Relaxed structures from a DFT study of Cr on Ga's site at the threading edge (a-type) dislocation in GaN (P63mc)

They can include metastable forms and reference structures, such as a clean host or a free molecule. Learned potentials proposed many of the starting structures, and made any amorphous part.

The defect in the dipole's cell (CrGa339N340, charge -2, net moment 1 μB), relaxed in r2SCAN:
680
Lattice="27.1075 0 -0.0001 1.6682 27.6389 -0.0003 0 0 10.3674" pbc="T T T"
Ga 19.411 0.165 0.002
Ga 26.126 0.284 -0.001
Ga 16.026 0.351 0.003
Ga 2.41 0.461 -0.001
Ga 12.616 0.585 0.001
Ga 21.103 2.877 -0.001
Ga 17.814 2.953 -0.001
Ga 11.036 3.377 0.002
Ga 21.19 8.402 0.002
Ga 24.296 8.406 0
Ga 18.106 8.489 0.001
Ga 19.691 11.237 0.002
Ga 22.741 11.175 0.001
Ga 16.686 11.412 0
Ga 21.223 13.969 0
Ga 18.238 14.165 0
Ga 15.259 14.383 0
Ga 19.798 16.901 0
Ga 16.82 17.128 0.001
Ga 13.804 17.303 0.003
Ga 7.659 17.389 -0.001
Ga 10.741 17.393 0.001
Ga 21.38 19.684 0.033
Ga 18.468 19.851 -0.001
Ga 15.428 20.034 0.004
Ga 6.065 20.124 0
Ga 12.329 20.143 0.004
Ga 9.2 20.174 0.002
Ga 24.847 22.407 0.025
Ga 17.292 22.684 0.007
Ga 14.045 22.849 0.002
Ga 7.58 22.9 0
Ga 10.815 22.921 0.001
Ga 22.732 24.983 0.005
Ga 19.276 25.198 0.009
Ga 26.199 25.178 0
Ga 2.498 25.372 0
Ga 5.86 25.531 0
Ga 15.865 25.455 0.002
Ga 12.508 25.631 0
Ga 9.204 25.653 0.001
Ga 10.119 6.456 0.074
Ga 20.565 22.34 0.066
N 2.081 5.807 1.949
N 5.329 6.022 1.931
N 9.977 6.36 1.932
N 21.19 8.41 1.948
N 24.293 8.412 1.946
N 18.106 8.502 1.947
N 27.386 8.511 1.943
N 3.327 8.701 1.934
N 15.069 8.681 1.943
N 6.248 9.003 1.889
N 12.124 8.962 1.921
N 9.205 9.232 1.868
N 22.741 11.183 1.939
N 25.787 11.243 1.937
N 19.699 11.251 1.941
N 1.689 11.43 1.936
N 16.699 11.436 1.943
N 4.656 11.687 1.924
N 13.73 11.668 1.935
N 7.664 11.885 1.918
N 10.746 11.88 1.919
N 21.231 13.976 1.93
N 24.258 13.961 1.925
N 18.254 14.19 1.94
N 27.246 14.156 1.932
N 3.116 14.4 1.933
N 15.275 14.407 1.94
N 6.131 14.587 1.932
N 9.204 14.648 1.933
N 12.271 14.588 1.936
N 22.752 16.643 1.894
N 19.816 16.929 1.936
N 25.702 16.861 1.92
N 1.561 17.123 1.933
N 16.831 17.153 1.941
N 4.585 17.307 1.938
N 13.813 17.321 1.943
N 7.658 17.402 1.941
N 10.746 17.407 1.943
N 24.142 19.544 1.903
N 27.03 19.835 1.919
N 18.489 19.874 1.935
N 2.961 20.007 1.937
N 15.435 20.043 1.947
N 6.069 20.127 1.945
N 12.332 20.148 1.949
N 9.202 20.177 1.948
N 22.743 0.122 1.967
N 19.413 0.151 1.971
N 16.019 0.336 1.967
N 26.123 0.251 1.963
N 2.409 0.425 1.962
N 5.805 0.594 1.965
N 12.616 0.552 1.968
N 9.204 0.751 1.975
N 17.812 2.94 1.964
N 21.102 2.867 1.962
N 24.385 2.886 1.96
N 0.608 3.004 1.959
N 14.462 3.111 1.964
N 3.979 3.174 1.96
N 11.039 3.342 1.972
N 7.418 3.394 1.958
N 22.742 5.62 1.955
N 19.541 5.652 1.956
N 25.955 5.67 1.954
N 16.338 5.766 1.956
N 13.123 5.963 1.953
N 21.485 19.679 1.966
N 20.609 22.444 1.97
N 24.786 22.351 1.979
N 28.145 22.608 1.951
N 17.307 22.667 1.961
N 4.32 22.771 1.952
N 14.048 22.838 1.959
N 7.579 22.886 1.956
N 10.815 22.911 1.958
N 22.734 24.976 1.979
N 26.197 25.138 1.964
N 19.255 25.214 1.97
N 2.5 25.339 1.959
N 15.859 25.429 1.965
N 5.861 25.503 1.96
N 9.2 25.629 1.965
N 12.508 25.608 1.965
Cr 23.113 21.125 2.443
Ga 19.444 2.002 2.593
Ga 22.745 1.974 2.591
Ga 26.078 2.089 2.592
Ga 16.096 2.17 2.593
Ga 2.334 2.256 2.594
Ga 5.722 2.419 2.608
Ga 12.696 2.393 2.595
Ga 9.218 2.632 2.603
Ga 21.133 4.711 2.593
Ga 24.362 4.729 2.592
Ga 0.506 4.84 2.591
Ga 17.906 4.784 2.591
Ga 14.658 4.947 2.584
Ga 3.758 5.005 2.592
Ga 11.345 5.19 2.563
Ga 19.619 7.493 2.595
Ga 22.743 7.459 2.594
Ga 25.873 7.508 2.593
Ga 1.875 7.637 2.592
Ga 16.522 7.605 2.594
Ga 4.92 7.829 2.592
Ga 13.475 7.791 2.588
Ga 10.545 8.076 2.557
Ga 21.203 10.243 2.594
Ga 24.282 10.244 2.592
Ga 18.145 10.34 2.594
Ga 27.348 10.343 2.591
Ga 3.258 10.534 2.586
Ga 15.136 10.524 2.591
Ga 6.214 10.818 2.584
Ga 12.166 10.774 2.584
Ga 9.207 10.99 2.586
Ga 22.741 13.005 2.589
Ga 19.689 13.078 2.591
Ga 25.801 13.064 2.588
Ga 1.697 13.263 2.587
Ga 16.7 13.278 2.591
Ga 4.675 13.506 2.587
Ga 13.72 13.497 2.59
Ga 7.68 13.681 2.588
Ga 10.723 13.678 2.591
Ga 21.214 15.788 2.585
Ga 24.276 15.766 2.579
Ga 18.26 16.034 2.585
Ga 27.257 15.984 2.583
Ga 3.123 16.23 2.587
Ga 15.276 16.244 2.592
Ga 6.144 16.404 2.59
Ga 12.259 16.408 2.594
Ga 9.203 16.464 2.592
Ga 22.748 18.414 2.553
Ga 25.663 18.682 2.578
Ga 19.927 18.788 2.569
Ga 1.49 18.96 2.583
Ga 16.92 18.994 2.59
Ga 4.543 19.135 2.588
Ga 7.646 19.229 2.591
Ga 10.76 19.235 2.593
Ga 13.858 19.153 2.593
Ga 26.542 21.619 2.571
Ga 18.933 21.679 2.556
Ga 2.724 21.824 2.581
Ga 15.638 21.871 2.584
Ga 5.977 21.956 2.587
Ga 9.201 22.01 2.59
Ga 12.413 21.981 2.59
Ga 20.926 24.2 2.572
Ga 24.517 24.174 2.588
Ga 27.956 24.423 2.583
Ga 17.505 24.486 2.586
Ga 4.22 24.597 2.588
Ga 7.555 24.724 2.59
Ga 14.144 24.674 2.59
Ga 10.847 24.751 2.591
Ga 22.74 26.851 2.59
Ga 19.341 27.038 2.588
Ga 26.131 26.974 2.59
Ga 2.422 27.165 2.592
Ga 5.81 27.335 2.596
Ga 15.937 27.261 2.593
Ga 9.2 27.481 2.594
Ga 12.539 27.461 2.592
Ga 6.857 5.088 2.692
Ga 7.796 8.343 2.696
N 23.376 21.192 4.392
N 21.134 4.719 4.548
N 24.358 4.74 4.546
N 17.914 4.792 4.547
N 0.493 4.852 4.543
N 14.684 4.949 4.54
N 3.742 5.018 4.537
N 6.95 5.182 4.515
N 11.421 5.173 4.522
N 19.621 7.485 4.54
N 22.742 7.455 4.54
N 25.867 7.504 4.537
N 1.86 7.627 4.53
N 16.532 7.592 4.537
N 4.892 7.808 4.514
N 13.499 7.773 4.528
N 7.805 8.067 4.493
N 10.595 8.107 4.473
N 21.198 10.229 4.535
N 24.283 10.231 4.533
N 18.136 10.319 4.535
N 27.353 10.328 4.53
N 3.265 10.519 4.524
N 15.127 10.501 4.533
N 6.229 10.776 4.512
N 12.166 10.765 4.515
N 9.204 10.953 4.502
N 22.74 12.984 4.526
N 25.813 13.044 4.524
N 19.672 13.051 4.528
N 1.713 13.242 4.526
N 16.68 13.248 4.532
N 4.692 13.483 4.524
N 13.706 13.477 4.529
N 7.688 13.662 4.518
N 10.715 13.657 4.522
N 24.284 15.737 4.508
N 21.199 15.751 4.516
N 18.228 15.99 4.525
N 27.27 15.959 4.519
N 3.136 16.21 4.528
N 15.258 16.22 4.534
N 6.152 16.389 4.529
N 12.248 16.39 4.533
N 9.202 16.45 4.53
N 22.739 18.363 4.467
N 25.661 18.644 4.499
N 19.846 18.705 4.503
N 1.49 18.938 4.527
N 16.897 18.969 4.535
N 4.546 19.125 4.535
N 13.848 19.138 4.54
N 7.647 19.222 4.538
N 10.757 19.226 4.54
N 26.577 21.627 4.537
N 18.866 21.661 4.53
N 2.73 21.829 4.542
N 15.625 21.869 4.547
N 5.979 21.962 4.546
N 9.202 22.014 4.547
N 12.411 21.983 4.549
N 27.955 24.458 4.549
N 19.444 2.026 4.556
N 22.745 1.996 4.555
N 26.076 2.115 4.551
N 16.102 2.197 4.554
N 2.326 2.283 4.551
N 12.708 2.421 4.56
N 5.723 2.452 4.566
N 9.226 2.67 4.576
N 24.518 24.244 4.559
N 20.934 24.273 4.552
N 17.501 24.517 4.558
N 4.219 24.62 4.55
N 7.558 24.743 4.554
N 14.142 24.694 4.556
N 10.848 24.765 4.554
N 22.737 26.884 4.566
N 26.133 27.013 4.556
N 19.341 27.081 4.556
N 2.421 27.198 4.552
N 15.938 27.294 4.558
N 5.81 27.362 4.557
N 9.203 27.506 4.562
N 12.539 27.487 4.562
Ga 24.089 19.543 5.098
Ga 24.756 22.365 5.094
Ga 22.745 0.143 5.182
Ga 19.412 0.174 5.185
Ga 26.123 0.28 5.182
Ga 16.019 0.365 5.188
Ga 2.409 0.46 5.184
Ga 5.803 0.638 5.192
Ga 12.617 0.584 5.185
Ga 9.202 0.784 5.186
Ga 21.104 2.879 5.182
Ga 24.388 2.903 5.181
Ga 0.609 3.028 5.18
Ga 17.814 2.956 5.182
Ga 14.469 3.13 5.182
Ga 3.978 3.209 5.177
Ga 11.046 3.374 5.189
Ga 7.402 3.484 5.201
Ga 22.744 5.622 5.182
Ga 19.545 5.653 5.182
Ga 25.955 5.674 5.179
Ga 2.081 5.808 5.176
Ga 16.347 5.765 5.179
Ga 5.346 6.017 5.165
Ga 13.162 5.962 5.178
Ga 21.19 8.401 5.185
Ga 24.296 8.405 5.184
Ga 18.105 8.489 5.185
Ga 27.391 8.499 5.182
Ga 3.332 8.682 5.176
Ga 15.071 8.661 5.183
Ga 6.294 8.928 5.177
Ga 12.132 8.955 5.174
Ga 9.157 9.154 5.172
Ga 19.69 11.233 5.186
Ga 22.741 11.17 5.185
Ga 25.798 11.228 5.184
Ga 1.706 11.409 5.179
Ga 16.684 11.412 5.184
Ga 13.715 11.648 5.181
Ga 4.682 11.65 5.178
Ga 7.67 11.848 5.172
Ga 10.724 11.845 5.18
Ga 24.265 13.945 5.182
Ga 21.221 13.956 5.184
Ga 27.261 14.136 5.178
Ga 18.235 14.16 5.183
Ga 3.135 14.375 5.179
Ga 15.258 14.384 5.183
Ga 6.144 14.562 5.18
Ga 9.2 14.627 5.181
Ga 12.254 14.564 5.184
Ga 22.75 16.626 5.185
Ga 25.704 16.843 5.17
Ga 19.788 16.873 5.183
Ga 1.566 17.103 5.177
Ga 16.82 17.13 5.185
Ga 4.591 17.29 5.182
Ga 13.803 17.303 5.187
Ga 7.66 17.389 5.184
Ga 10.741 17.393 5.185
Ga 18.487 19.849 5.194
Ga 26.998 19.819 5.173
Ga 2.947 19.999 5.18
Ga 15.435 20.032 5.188
Ga 6.065 20.124 5.184
Ga 12.332 20.143 5.187
Ga 9.201 20.174 5.186
Ga 28.134 22.624 5.165
Ga 17.295 22.682 5.189
Ga 4.315 22.787 5.179
Ga 14.051 22.848 5.185
Ga 7.579 22.9 5.183
Ga 10.817 22.921 5.185
Ga 22.736 25.004 5.194
Ga 26.189 25.167 5.181
Ga 19.25 25.258 5.203
Ga 2.493 25.369 5.182
Ga 5.86 25.532 5.185
Ga 15.862 25.455 5.188
Ga 12.508 25.63 5.185
Ga 9.203 25.654 5.185
Ga 10.213 6.446 5.269
Ga 21.412 19.401 5.287
Ga 20.403 22.577 5.291
N 24.14 19.503 7.034
N 26.125 0.253 7.146
N 2.411 0.428 7.145
N 17.814 2.94 7.148
N 21.102 2.867 7.145
N 24.384 2.885 7.145
N 0.607 3.004 7.143
N 14.466 3.11 7.149
N 3.977 3.176 7.144
N 22.741 5.62 7.139
N 19.544 5.652 7.14
N 25.949 5.67 7.137
N 2.067 5.805 7.135
N 16.346 5.765 7.139
N 5.266 6.022 7.115
N 13.147 5.959 7.138
N 10.068 6.359 7.106
N 21.19 8.411 7.131
N 24.291 8.413 7.13
N 18.107 8.502 7.131
N 27.381 8.512 7.127
N 3.313 8.709 7.116
N 15.07 8.681 7.127
N 6.267 8.974 7.098
N 12.126 8.967 7.101
N 9.146 9.162 7.081
N 22.74 11.184 7.123
N 25.787 11.245 7.121
N 19.698 11.25 7.125
N 1.69 11.431 7.119
N 16.696 11.433 7.126
N 4.669 11.675 7.114
N 13.726 11.668 7.118
N 7.662 11.874 7.099
N 10.725 11.856 7.107
N 21.229 13.977 7.114
N 24.256 13.965 7.112
N 18.248 14.181 7.123
N 27.247 14.153 7.115
N 3.12 14.396 7.118
N 15.271 14.404 7.124
N 6.133 14.583 7.116
N 9.201 14.643 7.117
N 12.262 14.579 7.121
N 22.747 16.661 7.098
N 25.706 16.847 7.1
N 19.794 16.909 7.115
N 1.562 17.121 7.117
N 16.822 17.147 7.124
N 4.586 17.305 7.122
N 13.806 17.317 7.127
N 7.657 17.4 7.125
N 10.743 17.404 7.126
N 21.403 19.626 7.113
N 27.03 19.833 7.11
N 18.457 19.867 7.12
N 2.963 20.008 7.121
N 15.419 20.043 7.129
N 6.069 20.128 7.128
N 12.325 20.149 7.132
N 9.2 20.177 7.132
N 24.852 22.401 7.084
N 20.488 22.482 7.117
N 28.171 22.622 7.123
N 17.279 22.668 7.136
N 4.328 22.777 7.133
N 14.038 22.841 7.14
N 7.58 22.89 7.139
N 10.811 22.913 7.141
N 26.205 25.145 7.148
N 2.504 25.344 7.141
N 15.856 25.43 7.148
N 5.866 25.514 7.144
N 9.199 25.637 7.149
N 12.505 25.612 7.149
N 22.743 0.12 7.151
N 19.412 0.151 7.154
N 16.018 0.338 7.152
N 5.813 0.627 7.155
N 12.617 0.551 7.151
N 9.203 0.762 7.16
N 11.05 3.341 7.157
N 7.435 3.469 7.162
N 22.735 24.969 7.168
N 19.25 25.226 7.162
Ga 25.665 18.658 7.749
Ga 19.445 2.002 7.777
Ga 22.744 1.973 7.776
Ga 26.08 2.09 7.775
Ga 16.097 2.17 7.779
Ga 2.339 2.26 7.776
Ga 12.7 2.39 7.779
Ga 5.753 2.485 7.787
Ga 9.209 2.654 7.782
Ga 21.133 4.711 7.777
Ga 24.36 4.729 7.776
Ga 0.501 4.84 7.775
Ga 17.911 4.783 7.776
Ga 14.672 4.945 7.773
Ga 3.759 5.005 7.779
Ga 11.383 5.18 7.766
Ga 7.027 5.334 7.837
Ga 19.619 7.493 7.779
Ga 22.742 7.459 7.778
Ga 25.871 7.508 7.777
Ga 1.87 7.635 7.775
Ga 16.524 7.605 7.778
Ga 4.905 7.826 7.764
Ga 13.475 7.791 7.771
Ga 7.784 8.005 7.827
Ga 10.551 8.085 7.751
Ga 21.202 10.243 7.778
Ga 24.281 10.244 7.776
Ga 18.144 10.34 7.778
Ga 27.348 10.344 7.774
Ga 3.26 10.536 7.77
Ga 15.133 10.523 7.774
Ga 6.234 10.774 7.767
Ga 12.163 10.774 7.77
Ga 9.18 10.932 7.759
Ga 22.74 13.006 7.774
Ga 19.688 13.078 7.777
Ga 25.8 13.067 7.773
Ga 1.699 13.261 7.77
Ga 16.695 13.273 7.775
Ga 4.681 13.495 7.77
Ga 13.716 13.495 7.775
Ga 7.68 13.668 7.771
Ga 10.714 13.66 7.773
Ga 21.207 15.79 7.771
Ga 24.271 15.771 7.77
Ga 18.246 16.021 7.776
Ga 27.26 15.977 7.767
Ga 3.126 16.227 7.77
Ga 15.268 16.24 7.776
Ga 6.144 16.4 7.774
Ga 12.253 16.401 7.777
Ga 9.201 16.459 7.775
Ga 22.715 18.452 7.756
Ga 19.876 18.763 7.781
Ga 1.495 18.956 7.768
Ga 16.894 18.987 7.776
Ga 4.545 19.134 7.772
Ga 7.645 19.227 7.775
Ga 10.756 19.233 7.777
Ga 13.847 19.15 7.777
Ga 23.63 21.134 7.848
Ga 26.622 21.632 7.752
Ga 18.88 21.667 7.767
Ga 2.743 21.826 7.765
Ga 15.62 21.871 7.772
Ga 5.981 21.957 7.77
Ga 9.2 22.011 7.774
Ga 12.407 21.982 7.774
Ga 20.923 24.187 7.794
Ga 24.534 24.203 7.77
Ga 27.967 24.434 7.769
Ga 17.5 24.485 7.772
Ga 4.226 24.604 7.771
Ga 7.556 24.728 7.774
Ga 14.14 24.676 7.774
Ga 10.845 24.755 7.774
Ga 22.736 26.85 7.777
Ga 19.339 27.043 7.784
Ga 26.135 26.982 7.773
Ga 2.426 27.17 7.775
Ga 15.937 27.261 7.778
Ga 5.82 27.353 7.777
Ga 9.199 27.493 7.777
Ga 12.536 27.467 7.775
N 19.443 2.019 9.741
N 22.744 1.993 9.739
N 26.076 2.117 9.735
N 16.103 2.19 9.74
N 2.326 2.284 9.736
N 5.72 2.448 9.746
N 12.704 2.425 9.745
N 21.133 4.718 9.732
N 24.357 4.74 9.731
N 17.912 4.79 9.732
N 0.493 4.853 9.728
N 14.675 4.95 9.729
N 3.745 5.018 9.731
N 6.962 5.174 9.706
N 11.391 5.188 9.726
N 19.622 7.485 9.724
N 22.742 7.455 9.724
N 25.868 7.505 9.721
N 1.862 7.629 9.715
N 16.533 7.591 9.72
N 4.897 7.803 9.698
N 13.501 7.773 9.71
N 7.835 8.043 9.709
N 10.604 8.109 9.665
N 21.199 10.23 9.719
N 24.283 10.233 9.717
N 18.138 10.32 9.719
N 27.351 10.331 9.714
N 3.265 10.516 9.709
N 15.129 10.5 9.716
N 6.235 10.774 9.697
N 12.168 10.764 9.702
N 9.206 10.971 9.675
N 22.738 12.99 9.71
N 19.676 13.055 9.713
N 25.806 13.053 9.709
N 1.712 13.241 9.71
N 16.682 13.248 9.717
N 4.692 13.482 9.707
N 13.706 13.477 9.713
N 7.688 13.665 9.702
N 10.717 13.662 9.704
N 21.196 15.763 9.697
N 24.268 15.762 9.696
N 18.233 15.993 9.716
N 27.27 15.956 9.704
N 3.137 16.209 9.711
N 15.256 16.217 9.718
N 6.152 16.39 9.712
N 12.248 16.391 9.716
N 9.202 16.451 9.714
N 22.688 18.451 9.673
N 25.664 18.638 9.677
N 19.843 18.712 9.712
N 1.494 18.936 9.709
N 16.879 18.961 9.719
N 4.547 19.124 9.718
N 13.842 19.138 9.724
N 7.647 19.222 9.721
N 10.755 19.226 9.723
N 23.524 21.22 9.711
N 26.615 21.638 9.718
N 18.806 21.663 9.724
N 2.742 21.83 9.725
N 15.61 21.872 9.734
N 5.983 21.962 9.729
N 9.202 22.014 9.731
N 12.406 21.983 9.732
N 24.539 24.244 9.743
N 17.497 24.516 9.74
N 27.964 24.461 9.733
N 4.222 24.62 9.734
N 7.559 24.742 9.737
N 14.14 24.695 9.74
N 10.848 24.765 9.738
N 22.736 26.873 9.749
N 26.137 27.019 9.738
N 19.349 27.053 9.749
N 2.423 27.201 9.736
N 15.937 27.295 9.743
N 5.809 27.361 9.739
N 9.204 27.505 9.746
N 12.539 27.487 9.746
N 9.222 2.665 9.758
N 20.947 24.192 9.759
Ga 7.391 3.473 10.346
Ga 5.37 6.007 10.321
Ga 6.318 8.92 10.32
Ga 9.16 9.177 10.312
Ga 22.727 16.686 10.347
Ga 22.743 0.139 10.365
Ga 5.801 0.634 10.363
Ga 9.202 0.783 10.366
Ga 24.387 2.902 10.364
Ga 0.61 3.029 10.362
Ga 14.467 3.128 10.366
Ga 3.981 3.208 10.355
Ga 22.743 5.622 10.366
Ga 19.543 5.652 10.366
Ga 25.955 5.675 10.363
Ga 2.084 5.809 10.354
Ga 16.342 5.765 10.364
Ga 13.142 5.966 10.361
Ga 27.392 8.501 10.364
Ga 3.341 8.678 10.358
Ga 15.072 8.66 10.366
Ga 12.136 8.952 10.362
Ga 25.795 11.234 10.366
Ga 1.706 11.408 10.363
Ga 4.685 11.647 10.353
Ga 13.718 11.648 10.365
Ga 7.671 11.851 10.351
Ga 10.728 11.851 10.356
Ga 24.257 13.963 10.364
Ga 27.261 14.135 10.363
Ga 3.135 14.374 10.361
Ga 6.143 14.563 10.362
Ga 9.201 14.628 10.362
Ga 12.256 14.566 10.366
Ga 25.707 16.841 10.358
Ga 1.567 17.102 10.361
Ga 4.591 17.29 10.365
Ga 24.109 19.507 10.353
Ga 27.004 19.819 10.354
Ga 2.95 19.999 10.365
Ga 28.157 22.629 10.364
Ga 4.321 22.787 10.365
